Simulation summary

According to HSE06, Al₂Bi₃GaH₃Rb₃ (R3) (+3% strain along [11̄00], no Poisson relaxation) (remark: doubtful: two programs disagree under PBEsol) has a shortest distance from H to its first shell of neighbours of 1.645 Å and a longest distance from H to its first shell of neighbours of 1.655 Å.
According to r2SCAN, CsHF (C2/m) (at 1.5 GPa) (remark: doubtful: two programs disagree under PBEsol) has a shortest distance from H to its first shell of neighbours of 0.757 Å and a longest distance from H to its first shell of neighbours of 0.757 Å.